Computed values

Within GW (G0W0 from PBE), Li₂MoO₆Zr [No. 146] is found to have a calculated lowest direct band-gap energy E_dir of 4.939 eV.
Within DFT-PBE, S₄SnTi [No. 7] ((001)-plane biaxial strain: +2.4%, cell clamped out of plane) (remark: doubtful: the gap is so narrow that the bands may be crossed or inverted) is found to have a calculated lowest direct band-gap energy E_dir of 0.465 eV.